DFT results

Crystal & Space group & Case & Functional & Remark & Result \\
\hline
aluminum telluride Al2Te5 & C2/m, No. 12 & substitutional Ge impurity at the Al site, 1 in 10 & M05 & - & net μ_spin per cell 1 μB; largest local magnetic moment (spin contribution) 0.212 μB \\
GeAs2 (germanium diarsenide) & - & neutral Ge-on-As antisite defect (site 4 of 4) in a sheet, 48-atom cell & r2SCAN+D3(BJ)-ATM & - & net μ_spin per cell 1 μB; largest local magnetic moment (spin contribution) 0.262 μB \\
calcium lanthanum silver fluoride Ca2LaAgF8 & I4/mmm, No. 139 & neutral Ag-on-Ca antisite defect, 24-atom cell & mBJ & - & net μ_spin per cell 1 μB; largest local magnetic moment (spin contribution) 0.313 μB \\
zinc-blende BeSe & F-43m & Au substituting for Be, 1 in 27 & PBEsol & doubtful & net μ_spin per cell 0.243 μB; largest local magnetic moment (spin contribution) 0.047 μB \\
Ag2B2MnO6 & R-3 & Ge substituting for B, 1 in 8 & OFR2 & - & net μ_spin per cell 13 μB; largest local magnetic moment (spin contribution) 3.671 μB \\
elpasolite dicesium sodium yttrium hexachloride & - & substitutional Se impurity at the Cl site, 1 in 24 & vdW-DF2 & - & net μ_spin per cell 1 μB; largest local magnetic moment (spin contribution) 0.841 μB \\
NiCuC4N4 & - & neutral C-on-N antisite defect in a sheet, 20-atom cell & PBEsol & - & net μ_spin per cell 1 μB; largest local magnetic moment (spin contribution) 0.621 μB \\
CdI2-type nickel(IV) oxide & - & substitutional Na impurity at the Ni site, 1 in 9 & r2SCAN+rVV10 & - & net μ_spin per cell 3 μB; largest local magnetic moment (spin contribution) 0.405 μB \\
lanthanum titanium oxide La4Ti3O12 & R-3, No. 148 & substitutional Cd impurity at the Ti site (site 2 of 2), 1 in 6 & PBEsol & - & net μ_spin per cell 2 μB; largest local magnetic moment (spin contribution) 0.475 μB \\
K6CuSi2O8 & P-1, No. 2 & substitutional P impurity at the O site (site 4 of 4), 1 in 16 & vdW-DF2 & doubtful: the run may have ended in a false, metastable or unconverged electronic or spin state & net μ_spin per cell 0.919 μB; largest local magnetic moment (spin contribution) 0.307 μB \\
In4AlP4Sb & Cm, No. 8 & neutral In monovacancy (site 1 of 4), 30-atom cell & HSE06 & doubtful & net μ_spin per cell 1 μB \\
SbTaO4 & Pnna, No. 52 & substitutional N impurity at the O site (2-fold site), 3.12% N & PBEsol & - & net μ_spin per cell 1 μB; largest local magnetic moment (spin contribution) 0.415 μB \\